{"compound": "Si₁₁C", "space_group": "P3m1", "method": "MACE-MPA-0 (machine-learned potential)", "remark": "without LO-TO splitting", "highest Γ-point phonon frequency [cm-1]": 637}
{"compound": "Hg₂ZnSeTe₂", "space_group": "Imm2", "system": "-2.4% uniaxial strain along [100]", "method": "Stillinger-Weber (force field)", "lowest optical-branch frequency at the BZ center (negative for an imaginary mode) [cm-1]": 46.18}